First-principles data

crystal	symmetry	system	functional	result
Cs2Mo9Te10	R-3	-	r²SCAN	magnetic moment 0.00 μB/atom
monoclinic Pd₈CuAu₂	C2/m	(112) surface plane, slab: large	RPBE	Ead of H using RPBE -0.50 eV; Ead of S using RPBE -1.387 eV; difference in energy of adsorption (H minus S) at the GGA-RPBE level 0.89 eV
monoclinic Au₂CdSn	Pm	(110) surface plane	r²SCAN	E_surf 0.55 J m-2
monoclinic InGa₂AlO₆	C2/c	-	HSE06	calculated E_gap 3.84 eV